Q: What does rev-vdW-DF2 give for the band of the bend of OH bonded to Si (mixed with the Si-O stretch of OH bonded to Si; motion of the slab's own bonds; the 2nd highest in wavenumber of 3 such; one mode per cell) at the reacting site before the step O-H* + (O)2Hf(C5H5)(NMe2)* → (O)3Hf(C5H5)* + HNMe2 (earlier: HfCp(NMe2)3 binds at O-H and loses NMe2 as HNMe2, then the grafted group loses NMe2 as HNMe2 to another O-H) on amorphous SiO2 surface carrying 4.1 × 10¹⁴ OH/cm² (lateral cell size 1.5 nm²) (remark: such values missed their lab check in r2SCAN+rVV10; one small patch, and a learned potential made the glass)?
A: The harmonic wavenumber is 1044 cm-1.